First-principles data

[PET-OMAD-S (machine-learned potential)] HfTi3N4 (010) surface (C2/m), 4.6 Å film: specific surface energy = 3.1 J/m²
[PET-MAD-S 1.6 (machine-learned potential)] Ta2TiC3 (10-10) surface (P-3m1), 8.2 Å film: specific surface energy = 4.0 J/m²
[PBEsol] FeSi-type OsSi (P213), (001) surface, 7.1 Å film: specific surface energy = 2.8 J/m²
[PET-OMAD-S (machine-learned potential)] Zr4PtZn (100) surface (C2/m), 10.9 Å film: specific surface energy = 2.0 J/m²
[PBEsol] yttrium orthoniobate (YNbO4) (P2/c), (001) surface, 10.5 Å film: specific surface energy = 1.0 J/m²
[PBEsol] GaAl5 (100) surface (C2/m), 12.1 Å film: specific surface energy = 1.0 J/m²
[r²SCAN+rVV10] PbSnTe2 (010) surface (C2/m), 6.9 Å film (remark: doubtful: it includes the strain energy of another functional's geometry): specific surface energy = 0.6 J/m²
[PBE] SrAl4 (100) surface (I4/mmm), 8.8 Å film (remark: doubtful: it includes the strain energy of another functional's geometry): specific surface energy = 0.8 J/m²
[MACE-MPA-0 (machine-learned potential)] PbSbAsO6 (11-20) surface (P312), 5.1 Å film: specific surface energy = 0.6 J/m²
[r2SCAN] Sc2OSeTe (11-20) surface (R3m), 3.7 Å film (remark: doubtful: it includes the strain energy of another functional's geometry): specific surface energy = 0.4 J/m²
[PBE] LiMg2 (10-10) surface (R32), 9.5 Å film: specific surface energy = 0.7 J/m²
[PBEsol] wurtzite zinc telluride (11-20) surface, 6.4 Å film: specific surface energy = 0.3 J/m²; vs observed: ZnTe (F-43m): surface energy 0.56 J/m² ((110) face, fracture energy, fracture experiments)
[PBE] V2CrFe (P4/mmm), (110) surface, 8.1 Å film (remark: doubtful: it includes the strain energy of another functional's geometry): specific surface energy = 2.9 J/m²
[revPBE+D3(BJ)] CuPt-ordered GaAlAs2 (11-20) surface, 10.1 Å film (remark: doubtful: it includes the strain energy of another functional's geometry): specific surface energy = 1.0 J/m²
[r2SCAN] AlBN2 (R3m), (11-20) surface, 5.7 Å film: specific surface energy = 0.9 J/m²
[PBE] LiC (Immm), (100) surface, 10.9 Å film: specific surface energy = 0.5 J/m²
[r2SCAN] TaW2 (P-3m1), (10-10) surface, 11.8 Å film (remark: doubtful: it includes the strain energy of another functional's geometry): specific surface energy = 3.6 J/m²
[PBE] RuNiGe4 (11-20) surface (R-3m), 6.1 Å film: specific surface energy = 0.9 J/m²
[PBE] rock-salt ZrC (Fm-3m), (001) surface, 11.8 Å film: specific surface energy = 1.6 J/m²; vs observed: ZrC (Fm-3m): mean surface energy 0.9 J/m²
[PET-OMAD-S (machine-learned potential)] Hf3TiC2N2 (P4mm), (110) surface, 11.4 Å film: specific surface energy = 1.5 J/m²
[PW91] CaF2-type cobalt disilicide (110) surface, 7.5 Å film (remark: doubtful: it includes the strain energy of another functional's geometry): specific surface energy = 1.7 J/m²
[PW91] rock salt titanium(III) nitride (001) surface (Fm-3m), 16.8 Å film (remark: doubtful: it includes the strain energy of another functional's geometry): specific surface energy = 1.2 J/m²
[PET-OMat-S (machine-learned potential)] HfZrC2 (110) surface (P4/mmm), 7.0 Å film: specific surface energy = 1.7 J/m²
[LDA] germanium(II) telluride (GeTe) (Pnma), (001) surface, 8.5 Å film (remark: doubtful: it includes the strain energy of another functional's geometry): specific surface energy = 0.4 J/m²